DFT results

GaN (gallium nitride), H–Mn complex (Hᵢ–Mn_Ga), charge 0, C3v symmetry / HSE06 at r2SCAN's lattice / hydrogen–nitrogen bond distance in the defect center 1.011 Å
AlN (aluminum nitride), H–vacancy complex (Hᵢ–V_Al), charge -2, Cs symmetry / PBEsol at r2SCAN's lattice / hydrogen–nitrogen bond distance in the defect center 1.051 Å / H···A distance (A = nearest acceptor faced by the defect H, here N) 2.482 Å
MgO (magnesium oxide), H–N complex (Hᵢ–N_O), charge 0, C3v symmetry / PBEsol at r2SCAN's lattice / hydrogen–nitrogen bond distance in the defect center 1.026 Å / H···A distance (A = nearest acceptor faced by the defect H, here O) 2.207 Å
beta-silicon nitride, H–P complex (Hᵢ–P_Si), charge 0, Cs symmetry / PBEsol at r2SCAN's lattice / hydrogen–nitrogen bond distance in the defect center 1.019 Å / H···A distance (A = nearest acceptor faced by the defect H, here N) 2.219 Å
h-boron nitride (space group P6₃/mmc), H–vacancy complex (Hᵢ–V_B), at the measured lattice, charge -1, C2v symmetry / DFT (r2SCAN) / hydrogen–nitrogen bond distance in the defect center 1.021 Å / H···A distance (A = nearest acceptor faced by the defect H, here N) 1.859 Å / net spin magnetic moment 1 μB
alpha-quartz SiO2 (space group P3221), N on O's site next to interstitial H, charge 0, C1 symmetry / HSE06 at r2SCAN's lattice / hydrogen–nitrogen bond distance in the defect center 1.014 Å / H···A distance (A = nearest acceptor faced by the defect H, here O) 2.384 Å
sinoite (disilicon dinitride oxide), H–P complex (Hᵢ–P_Si), charge -2, C1 symmetry / PBEsol at r2SCAN's lattice (remark: may depend on the cell's size and k-points) / hydrogen–nitrogen bond distance in the defect center 1.129 Å / H···A distance (A = nearest acceptor faced by the defect H, here O) 1.483 Å
diamond-cubic Ge (space group Fd-3m), N on Ge's site next to interstitial H, at the measured lattice, charge 0, C3v symmetry / DFT (r2SCAN) / d(H–N) at the defect (64-atom host supercell, 1 k-point) 1.058 Å / net spin magnetic moment 0 μB